Calculated properties

formula & functional & remark & result & experimental value \\
\hline
R-3m TlBiTe2(01-12) on Fdd2 Sr3P4(100) & r2SCAN+rVV10 & - & minimum distance across the interface d$_{min}$ 2.63 Å & - \\
In0.125Al0.75Ga0.125N/GaN on GaN(0001) & HSE06 + SOC & - & barrier height for electrons going from In$_{0.125}$Al$_{0.75}$Ga$_{0.125}$N to GaN -0.494 eV; computed energy gap of In$_{0.125}$Al$_{0.75}$Ga$_{0.125}$N 4.084 eV; computed energy gap of GaN 3.223 eV & - \\
crystalline NbTiC$_{2}$ on amorphous ZrO$_{2}$, interfacial oxygen 4.5 nm⁻² & r2SCAN with HSE06 band edges & a learned potential made the glass; doubtful & Schottky barrier Φ$_{p}$ 4.188 eV & - \\
NiSi/Si(110) metal-semiconductor junction, with Ga segregated at the interface & r2SCAN with HSE06 band edges & this method failed its lab check & Schottky barrier Φ$_{n}$ 0.53 eV; Schottky barrier Φ$_{p}$ 0.59 eV & - \\
CdSe(0001)A (P6$_{3}$mc) on top of ZnTe(111)B (F-43m) & r2SCAN+rVV10 with HSE06 band edges & - & barrier height for holes going from CdSe to ZnTe -0.73 eV; barrier height for electrons going from ZnTe to CdSe -1.30 eV & the interface of ZnTe with CdSe: valence band offset = 0.64 eV (in size), conduction band offset = 1.35 eV (ZnTe's edge is the higher, film) \\
Al$_{6}$Ge$_{5}$(10-11) (R-3c) on top of Mg$_{3}$P$_{2}$O$_{8}$(011) (P2$_{1}$/c) & r2SCAN+rVV10 with HSE06 band edges & - & barrier height for holes going from Al$_{6}$Ge$_{5}$ to Mg$_{3}$P$_{2}$O$_{8}$ 4.31 eV; barrier height for electrons going from Mg$_{3}$P$_{2}$O$_{8}$ to Al$_{6}$Ge$_{5}$ -2.13 eV & - \\
K$_{2}$Se$_{3}$(110) (Cmc2$_{1}$) on PbTiO$_{3}$(100) (P4mm) & r2SCAN+rVV10 & - & ideal work of separation (W$_{sep}$) 0.51 J m-2; minimum distance across the interface d$_{min}$ 2.63 Å; interfacial dipole energy -0.41 eV & - \\
La$_{2}$SiO$_{5}$(10-1) (P2$_{1}$/c) on CaPdF$_{6}$(01-12) (R-3) & r2SCAN+rVV10 & - & ideal work of separation (W$_{sep}$) 0.79 J m-2; minimum distance across the interface d$_{min}$ 2.29 Å; interfacial dipole energy -1.11 eV & - \\